{"formula": "silver gallium telluride (AgGaTe2)", "sg": "I-42d", "case": "+1% biaxial strain in the (001) plane", "xc": "DFT-HSE06", "calculated minimum direct energy gap [eV]": 1.163, "orientationally averaged effective hole mass (harmonic average) [m₀]": 0.211, "strain energy Es [meV/atom]": 0.896, "mean in-plane stress (negative in compression) [GPa]": 0.483, "experimental value": "unstrained AgGaTe2 (chalcopyrite, I-42d): band gap 1.32 eV (direct)"}
{"formula": "SnAg2BaSe3Te", "sg": "P1", "xc": "vdW-DF2", "remark": "doubtful: the gap is so narrow that the bands may be inverted", "orientationally averaged effective hole mass (harmonic average) [m₀]": 0.393}